Simulation summary

compound, symmetry, system, theory, result
AgIPo2, P21/c, point defect H_{i}, "r²SCAN+rVV10, against HSE06's band edges", "defect's donor level, below the conduction-band bottom 0.66 eV; interstitial hydrogen's acceptor level above the valence-band top 0.65 eV; defect's deepest level, from the nearer band edge 0.65 eV"
"neutral OV center in 3C-SiC with three Ge cap atoms under (+0.3, +0.3, +1.2)% strain", -, -, r²SCAN with broken-symmetry determinants, zero-spin state above the triplet 0.21 eV